We ran HSE06@PBE on Al3InN4 (P-43m) and found that its theoretical widest gap near the Fermi level is 3.542 eV and its theoretical gap between filled and empty levels is 3.542 eV.